DFT results

We ran r²SCAN on intermetallic Mg5AgGa2 in #140 and found that its ΔHf is -0.12 eV atom⁻¹. Experiment gives CoCO3 (R-3c) a formation enthalpy of -172.39 kcal/mol, or -1.4951 eV/atom (298 K). We ran r2SCAN+U on calcite-type CoCO3 and found that its ΔHf is -1.52 eV atom⁻¹.